DFT results

At the r2SCAN-D4/SMD//B3LYP-D4 level, the aqueous cleavage of the In-O bond of In(OH)2(H2O)-OSn(OH)3 (a cluster model of an oxide of In, Ga, Zn or Sn, such as IGZO or ITO) by H3PO4 (3 additional explicit water molecules, 1 M etchant, pathway in which the metal first binds the incoming group) (remark: this method missed its lab check; includes the metal's uptake of water; the metal may hold too few waters; forms with a further bridge, which can be much lower, were left out) shows a Gibbs energy change ΔG for forming the prereaction complex from the separated reactants at 25 °C of -93.4 kJ/mol, a Gibbs free energy of the intermediate (bond intact, new non-water ligand on the metal) relative to the separated reactants at 25 °C of -140.1 kJ/mol, a free energy of the second transition state (In–O bond breaking) relative to the isolated reactants at 25 °C of -101.2 kJ/mol and a ΔG(separated reactants → product complex) at 25 °C of -105.4 kJ/mol.
At the ωB97M-V/SMD//B3LYP-D4 level, Si-Si bond cleavage in Si(OH)$_3$-SiH$_3$ (a cluster model of silicon) by OH⁻ in aqueous solution (with 4 extra explicit water molecules and 1 M etchant, via an associative route) (remark: this method missed its lab check) shows a Gibbs energy change ΔG for forming the prereaction complex from the separated reactants at 25 °C of -22.0 kJ/mol, a ΔG of TS1 for Si-O bond formation at 25 °C with respect to the separate reactants of 30.3 kJ/mol, a free energy ΔG of the reaction intermediate referenced to infinitely separated reactants (adduct, 25 °C) of 9.9 kJ/mol, a Gibbs energy ΔG of the second TS (silicon–silicon bond cleavage and hydrogen transfer) relative to the separate reactants at 25 °C of 16.3 kJ/mol and a ΔG(separated reactants → product complex) at 25 °C of -125.3 kJ/mol.
At the LC-ωPBE-D3(BJ)/SMD//B3LYP-D4 level, OH⁻ attack on a GeCl(OH)$_2$-OGeH$_3$ cluster representing GeO$_2$ with Ge–O bond rupture in aqueous medium (with 3 extra explicit water molecules and 1 M etchant, via an associative route) (remark: this method missed its lab check) shows a Gibbs energy change ΔG for forming the prereaction complex from the separated reactants at 25 °C of -9.6 kJ/mol, a ΔG(separated reactants → TS1) for Ge-O formation with 2 H transfers at 25 °C of 23.7 kJ/mol, a Gibbs free energy at 25 °C of adduct intermediate Int1 referenced to the infinitely separated reactants of -36.4 kJ/mol, a ΔG(TS2, 2 H transfers) vs. separated reactants at 25 °C of 18.1 kJ/mol, a G$_{rel}$ of intermediate 2 (adduct, 25 °C, reference: reactants at infinite separation) of 14.5 kJ/mol and a Gibbs free energy change from the isolated reactants to transition state 3 (germanium–oxygen bond scission) at 25 °C of 22.0 kJ/mol.
According to DLPNO-CCSD(T)/CBS//B3LYP-D4 plus ωB97M-V/SMD solvation, the aqueous oxidation of the Si-C bond of Si(OH)3-CH3 (a cluster model of a low-k organosilicate) by HO2⁻ (3 additional explicit water molecules, 1 M etchant, stepwise oxidation) (remark: this method missed its lab check) has a Gibbs energy change ΔG for forming the prereaction complex from the separated reactants at 25 °C of -8.6 kJ/mol, a ΔG of TS1 for Si-O bond formation at 25 °C with respect to the separate reactants of 32.6 kJ/mol, a free energy ΔG of the reaction intermediate referenced to infinitely separated reactants (adduct, 25 °C) of 27.3 kJ/mol, a Gibbs energy of the second transition state relative to the separated reactants (C-O forms, Si-C breaks, O-O breaks and H transfer, 25 °C) of 97.8 kJ/mol and a ΔG(separated reactants → product complex) at 25 °C of -339.5 kJ/mol.